formula; symmetry; case; theory; result; experiment
CsYMgSe3; No. 63; -; r2SCAN+rVV10; formation energy -1.84 eV atom⁻¹; -
KSc2B2O2; No. 166; -; r2SCAN+rVV10; bulk elastic modulus 140 GPa; -
Ti3Cu4Sn4; No. 121; (100) slab; DFT (r2SCAN); work function 4.33 eV; -
La3ScO6; R-3; interstitial H; r2SCAN, against HSE06's band edges; "depth of the donor charge transition level from the CBM 2.20 eV; depth ΔE of the deepest defect level from the closer of E_c and E_v 2.20 eV; acceptor level above the VBM 3.44 eV; E_f(H_i⁺) at the VBM referenced to H2(g) -1.92 eV"; -
Rh2TiAl; No. 139; -; DFT (r2SCAN); net spin moment 0.00 μB per atom; -
Ba3H; No. 182; -; DFT (r2SCAN); formation energy -0.21 eV atom⁻¹; -
ZrTa2O7; C2/c; interstitial H; derived from HSE06, and from the study of a defect (r2SCAN, against HSE06's band edges); E_form(H⁺) at the H donor level 1.89 eV; -
La2Zn2O2Te2Se; I-4m2; (118) surface; DFT (r2SCAN); γ_surf 0.65 J/m^2; -
In7GaGe7O24(CO4); No. 1; -; DFT (r2SCAN); "mass per unit volume 5.62 g cm⁻³; energy relative to competing phases 54 meV/atom; cohesive energy E_c 4.78 eV atom⁻¹"; -
Tb8CrTe13Cl; No. 36; -; DFT (r2SCAN); bulk elastic modulus 60 GPa; -
wolframite-type ScTaO4; No. 13; (11-1) slab; DFT (r2SCAN); non-dissociative H2 adsorption energy with the r2SCAN functional -0.18 eV; -
beta-TeO3; -; -; DFT (r2SCAN); "mass per unit volume 6.32 g cm⁻³; energy relative to competing phases -52 meV/atom; cohesive energy E_c 3.63 eV atom⁻¹"; density 5.07 g/cm³